Relaxed structures from a DFT study of Cl substituting for Ni at the (110) twin boundary in MnP-type NiSi

They can include metastable forms and reference structures, such as a clean host or a free molecule. Learned potentials proposed many of the starting structures, and made any amorphous part.

A periodic cell (1 Cl, 71 Ni and 72 Si atoms), relaxed in r2SCAN with the first 24 atoms held:
144
Lattice="5.5689 6.1081 0 -5.5689 6.1081 0 0 0 25.0817" pbc="T T T"
Ni -0.311 5.533 0.007
Ni -0.311 11.641 0.007
Si -0.963 3.313 0.412
Si -0.963 9.421 0.412
Si -1.763 7.01 0.972
Si 3.806 7.011 0.972
Ni 0.387 1.621 1.335
Ni -2.457 4.832 1.305
Ni 3.112 4.832 1.305
Ni 0.387 7.729 1.335
Si -4.619 5.471 1.932
Si 0.95 5.47 1.932
Si -1.834 2.417 23.15
Si -1.834 8.524 23.15
Ni -2.398 4.675 23.747
Ni 3.171 4.675 23.747
Ni 0.327 1.778 23.777
Ni 0.327 7.886 23.777
Si 1.022 3.957 24.109
Si 1.022 10.065 24.109
Si -3.747 6.367 24.67
Si 1.822 6.367 24.67
Ni -3.096 8.587 25.075
Ni 2.473 8.587 25.075
Si 1.872 3.103 2.221
Si 1.872 9.212 2.221
Ni -0.362 3.798 2.717
Ni -0.366 9.908 2.715
Ni 2.437 6.946 2.848
Ni -3.131 6.941 2.852
Si -0.934 1.592 3.247
Si -0.929 7.7 3.248
Si -1.833 5.24 3.596
Si 3.723 5.238 3.602
Ni -5.236 6.013 4.137
Ni 0.343 6.014 4.137
Ni -2.443 3.03 4.168
Ni -2.445 9.135 4.166
Si 0.952 3.778 4.61
Si 0.957 9.879 4.597
Si -3.756 7.47 5.042
Si 1.827 7.468 5.052
Ni -0.362 2.113 5.484
Ni -3.133 5.235 5.499
Ni 2.43 5.231 5.523
Ni -0.351 8.215 5.483
Si -0.953 5.966 6.021
Si 4.609 5.981 6.024
Si -1.862 3.546 6.413
Si -1.85 9.656 6.389
Ni 0.332 4.285 6.888
Ni -2.445 7.406 6.911
Ni 3.127 7.406 6.938
Ni 0.341 10.406 6.852
Si 0.937 2.038 7.368
Si 0.953 8.167 7.374
Si -3.734 5.723 7.774
Si 1.81 5.745 7.808
Ni -3.138 3.501 8.324
Ni 2.409 3.506 8.277
Ni -0.357 6.499 8.257
Ni 5.207 6.489 8.276
Si -1.012 10.373 8.721
Si -0.98 4.291 8.782
Si -1.851 7.971 9.145
Si 3.711 7.933 9.212
Ni 0.326 2.61 9.542
Ni 0.351 8.71 9.559
Ni -2.432 5.74 9.669
Ni 3.077 5.716 9.725
Si -4.556 6.507 10.127
Si 0.946 6.406 10.198
Si 1.811 3.963 10.582
Si 1.794 10.189 10.582
Ni -0.331 11.067 10.765
Ni -0.391 4.753 11.022
Ni -3.076 7.84 11.075
Ni 2.36 7.959 11.073
Si -0.778 8.132 11.371
Si -0.819 2.621 11.593
Si 3.857 6.504 11.851
Si -1.925 6.07 12.149
Cl -1.27 9.954 12.418
Ni 0.437 0.833 12.462
Ni -2.511 3.849 12.476
Ni 0.361 6.69 12.584
Si 1.401 2.855 12.904
Si 1.238 8.751 13.265
Si 1.722 5.054 13.537
Si -3.964 5.219 13.512
Ni -0.416 4.34 13.803
Ni 2.587 7.08 13.803
Ni -3.076 7.276 13.913
Ni -0.266 10.329 14.265
Si 4.719 6.5 14.382
Si -0.918 6.603 14.479
Si -1.896 2.86 14.714
Si -1.935 8.95 14.967
Ni 0.344 2.171 15.223
Ni 3.12 5.116 15.411
Ni -2.441 5.169 15.373
Ni 0.364 8.244 15.405
Si 0.859 4.413 15.803
Si 1.022 10.556 15.968
Si -3.698 6.917 16.201
Si 1.908 6.859 16.209
Ni -0.334 6.175 16.724
Ni 5.237 6.163 16.719
Ni 2.401 3.046 16.833
Ni 2.503 9.114 16.766
Si -0.892 2.317 17.165
Si -0.942 8.421 17.29
Si -1.853 4.769 17.627
Si 3.711 4.765 17.648
Ni 0.338 4.05 18.087
Ni 3.147 7.029 18.143
Ni 0.351 10.141 18.131
Ni -2.463 7.02 18.179
Si -4.656 6.314 18.631
Si 0.93 6.326 18.635
Si 1.883 8.748 19.029
Si 1.844 2.652 19.053
Ni -0.339 1.943 19.499
Ni -0.33 8.05 19.538
Ni -3.12 4.924 19.558
Ni 2.449 4.932 19.562
Si -0.916 4.216 19.994
Si -0.926 10.323 20.017
Si 3.718 6.651 20.44
Si -1.853 6.641 20.45
Ni -2.434 2.811 20.93
Ni -5.228 5.941 20.896
Ni 0.344 5.939 20.896
Ni -2.444 8.914 20.939
Si 0.915 2.066 21.455
Si 0.933 8.177 21.468
Si -3.674 4.553 21.811
Si 1.891 4.552 21.815
Ni -0.321 3.824 22.226
Ni -0.32 9.928 22.23
Ni -3.129 6.792 22.364
Ni 2.447 6.79 22.364
Si -0.888 6.124 22.851
Si 4.682 6.123 22.851

A slab (1 Cl, 71 Ni and 72 Si atoms), relaxed in r2SCAN with the first 24 atoms held:
144
Lattice="5.5689 6.1081 0 -5.5689 6.1081 0 0 0 37.12" pbc="T T F"
Si -1.821 2.359 17.306
Si -1.821 8.467 17.306
Ni 0.339 1.717 17.931
Ni -2.386 4.613 17.909
Ni 3.183 4.613 17.909
Ni 0.339 7.825 17.931
Si 1.032 3.9 18.268
Si 1.032 10.008 18.268
Si -3.737 6.305 18.835
Si 1.832 6.305 18.835
Ni -0.304 5.476 19.248
Ni -3.089 8.527 19.225
Ni 2.48 8.527 19.225
Ni -0.304 11.584 19.248
Si -0.96 3.261 19.644
Si -0.96 9.369 19.644
Si -1.754 6.962 20.218
Si 3.815 6.962 20.218
Ni -2.452 4.786 20.535
Ni 3.117 4.786 20.535
Ni 0.395 1.574 20.56
Ni 0.395 7.682 20.56
Si -4.607 5.432 21.175
Si 0.962 5.431 21.175
Cl 4.682 6.497 4.732
Si -1.669 5.707 6.488
Si 3.841 5.679 6.565
Ni 0.306 0.673 6.82
Ni -2.467 3.624 6.936
Ni 3.096 3.601 6.944
Ni 0.266 6.773 6.895
Si 0.981 8.889 7.067
Si 0.988 2.793 7.15
Si -3.851 5.219 7.533
Si 1.701 5.203 7.57
Ni 2.51 7.328 7.952
Ni -3.091 7.355 8.03
Ni -0.347 10.558 8.041
Ni -0.359 4.438 8.078
Si -0.969 6.734 8.695
Si 4.628 6.73 8.663
Si -1.87 2.952 8.973
Si -1.859 9.085 8.989
Ni 0.365 8.405 9.436
Ni 0.357 2.298 9.487
Ni -2.46 5.239 9.469
Ni 3.121 5.251 9.509
Si 0.94 4.528 9.983
Si 0.93 10.637 9.959
Si -3.677 6.989 10.348
Si 1.885 6.995 10.321
Ni 2.455 3.126 10.934
Ni -0.331 6.235 10.868
Ni 5.244 6.244 10.863
Ni 2.446 9.233 10.908
Si -0.934 2.394 11.389
Si -0.917 8.495 11.37
Si -1.862 4.841 11.76
Si 3.724 4.84 11.771
Ni 0.351 10.21 12.24
Ni 0.346 4.097 12.251
Ni -2.434 7.093 12.315
Ni 3.128 7.087 12.304
Si -4.629 6.367 12.77
Si 0.939 6.367 12.768
Si 1.857 2.693 13.183
Si 1.861 8.804 13.172
Ni -0.329 1.972 13.668
Ni -3.115 4.96 13.7
Ni 2.455 4.956 13.694
Ni -0.327 8.083 13.664
Si -0.919 10.34 14.148
Si -0.924 4.231 14.151
Si -1.833 6.658 14.595
Si 3.731 6.657 14.592
Ni -5.216 5.937 15.04
Ni 0.354 5.935 15.035
Ni -2.431 2.81 15.076
Ni -2.428 8.92 15.077
Si 0.944 2.056 15.61
Si 0.943 8.163 15.607
Si -3.678 4.532 15.966
Si 1.892 4.533 15.965
Ni -0.319 3.79 16.38
Ni -0.318 9.899 16.378
Ni -3.12 6.758 16.513
Ni 2.448 6.758 16.512
Si -0.885 6.076 16.999
Si 4.683 6.076 17.002
Si 1.898 3.034 21.472
Si 1.9 9.142 21.469
Ni -0.342 3.723 21.959
Ni -0.344 9.832 21.955
Ni -3.106 6.86 22.11
Ni 2.464 6.861 22.11
Si -0.892 1.496 22.51
Si -0.893 7.601 22.505
Si -1.84 5.129 22.866
Si 3.729 5.128 22.864
Ni -2.434 2.902 23.439
Ni -5.216 5.883 23.406
Ni 0.354 5.879 23.409
Ni -2.437 9.009 23.439
Si 0.953 3.629 23.869
Si 0.959 9.733 23.851
Si -3.728 7.317 24.337
Si 1.854 7.311 24.34
Ni -0.331 8.037 24.747
Ni -0.34 1.942 24.768
Ni -3.111 5.065 24.799
Ni 2.462 5.061 24.798
Si -0.923 5.796 25.327
Si 4.641 5.803 25.314
Si -1.88 3.338 25.706
Si -1.855 9.438 25.697
Ni 0.353 4.078 26.123
Ni 0.375 10.189 26.078
Ni -2.446 7.187 26.218
Ni 3.131 7.197 26.238
Si 0.897 1.825 26.736
Si 0.907 7.894 26.703
Si 1.888 5.449 27.109
Si -3.736 5.484 27.117
Ni 2.451 3.195 27.619
Ni -0.295 6.145 27.622
Ni 5.226 6.211 27.608
Ni 2.408 9.319 27.636
Si -0.898 10.113 27.939
Si -0.973 3.922 27.998
Si -1.873 7.488 28.491
Si 3.696 7.575 28.592
Ni 0.257 2.268 28.943
Ni 0.23 8.396 28.879
Ni -2.486 5.328 28.994
Ni 3.197 5.313 28.977
Si -4.594 6.188 29.547
Si 1.134 6.249 29.486
Si 1.678 3.82 29.907
Si 1.402 10.005 29.891
Ni -0.302 4.708 29.981
Ni -3.208 7.834 30.158
Ni 2.248 7.962 30.214
Si -1.523 9.391 30.178
Si -1.812 3.335 30.544

A slab (72 Ni and 72 Si atoms), relaxed in r2SCAN with the first 24 atoms held:
144
Lattice="5.5689 6.1081 0 -5.5689 6.1081 0 0 0 37.12" pbc="T T F"
Si -1.821 2.359 17.306
Si -1.821 8.467 17.306
Ni 0.339 1.717 17.931
Ni -2.386 4.613 17.909
Ni 3.183 4.613 17.909
Ni 0.339 7.825 17.931
Si 1.032 3.9 18.268
Si 1.032 10.008 18.268
Si -3.737 6.305 18.835
Si 1.832 6.305 18.835
Ni -0.304 5.476 19.248
Ni -3.089 8.527 19.225
Ni 2.48 8.527 19.225
Ni -0.304 11.584 19.248
Si -0.96 3.261 19.644
Si -0.96 9.369 19.644
Si -1.754 6.962 20.218
Si 3.815 6.962 20.218
Ni -2.452 4.786 20.535
Ni 3.117 4.786 20.535
Ni 0.395 1.574 20.56
Ni 0.395 7.682 20.56
Si -4.607 5.432 21.175
Si 0.962 5.431 21.175
Si -1.787 5.718 6.475
Si 3.918 5.86 6.48
Ni -2.643 3.639 6.792
Ni -5.059 6.524 6.777
Ni 0.203 6.699 6.816
Ni 3.138 3.688 6.914
Si 1.106 2.658 6.961
Si 0.846 8.84 7.038
Ni -1.03 2.072 7.058
Si 1.698 5.203 7.515
Si -3.817 5.126 7.759
Ni -0.377 4.406 7.989
Ni -3.025 7.319 8.039
Ni 2.398 7.354 7.999
Ni -0.366 10.531 8.084
Si 4.724 6.636 8.679
Si -0.909 6.671 8.697
Si -1.932 3.006 8.931
Si -1.85 9.055 8.969
Ni 0.354 2.303 9.437
Ni 3.101 5.243 9.45
Ni 0.369 8.399 9.455
Ni -2.43 5.249 9.568
Si 0.902 4.534 9.931
Si 0.908 10.625 10.028
Si -3.689 7.014 10.336
Si 1.887 6.976 10.326
Ni 2.446 3.14 10.893
Ni -0.328 6.245 10.895
Ni 5.23 6.259 10.886
Ni 2.456 9.221 10.914
Si -0.924 2.403 11.35
Si -0.927 8.509 11.373
Si -1.845 4.83 11.801
Si 3.698 4.848 11.755
Ni 0.352 4.105 12.245
Ni -2.436 7.096 12.313
Ni 3.135 7.098 12.308
Ni 0.342 10.216 12.267
Si -4.619 6.374 12.777
Si 0.951 6.374 12.774
Si 1.861 2.701 13.164
Si 1.862 8.808 13.175
Ni -0.326 1.976 13.656
Ni -3.115 4.961 13.714
Ni 2.452 4.96 13.7
Ni -0.327 8.084 13.662
Si -0.915 4.231 14.154
Si -0.932 10.344 14.154
Si -1.83 6.66 14.598
Si 3.735 6.662 14.592
Ni -5.217 5.936 15.038
Ni 0.356 5.938 15.04
Ni -2.428 2.811 15.075
Ni -2.432 8.917 15.071
Si 0.94 2.055 15.603
Si 0.942 8.164 15.608
Si -3.679 4.531 15.97
Si 1.893 4.532 15.966
Ni -0.317 3.79 16.38
Ni -0.319 9.899 16.379
Ni -3.122 6.761 16.512
Ni 2.449 6.759 16.512
Si -0.886 6.076 17.002
Si 4.683 6.076 17
Si 1.898 3.034 21.472
Si 1.9 9.142 21.469
Ni -0.342 3.723 21.958
Ni -0.344 9.831 21.954
Ni -3.106 6.86 22.11
Ni 2.464 6.861 22.11
Si -0.892 1.496 22.51
Si -0.894 7.601 22.504
Si -1.84 5.129 22.866
Si 3.729 5.129 22.864
Ni -2.434 2.902 23.439
Ni -5.216 5.883 23.405
Ni 0.354 5.879 23.409
Ni -2.437 9.009 23.438
Si 0.953 3.629 23.869
Si 0.96 9.734 23.851
Si -3.728 7.317 24.337
Si 1.854 7.312 24.339
Ni -0.332 8.038 24.745
Ni -0.34 1.942 24.767
Ni -3.111 5.066 24.798
Ni 2.462 5.062 24.797
Si -0.923 5.797 25.327
Si 4.64 5.804 25.313
Si -1.88 3.339 25.706
Si -1.855 9.438 25.696
Ni 0.353 4.079 26.122
Ni 0.375 10.19 26.077
Ni -2.446 7.188 26.218
Ni 3.13 7.197 26.237
Si 0.898 1.827 26.735
Si 0.906 7.895 26.702
Si -3.737 5.485 27.116
Si 1.887 5.45 27.108
Ni 2.451 3.196 27.618
Ni -0.296 6.146 27.621
Ni 5.226 6.213 27.606
Ni 2.407 9.319 27.634
Si -0.898 10.116 27.938
Si -0.974 3.923 27.998
Si -1.872 7.489 28.491
Si 3.695 7.577 28.591
Ni 0.257 2.27 28.941
Ni 0.229 8.398 28.877
Ni -2.487 5.33 28.992
Ni 3.197 5.317 28.975
Si -4.595 6.19 29.545
Si 1.133 6.251 29.485
Si 1.677 3.823 29.905
Si 1.4 10.007 29.891
Ni -0.303 4.71 29.982
Ni -3.209 7.837 30.157
Ni 2.247 7.963 30.214
Si -1.525 9.395 30.175
Si -1.813 3.336 30.542
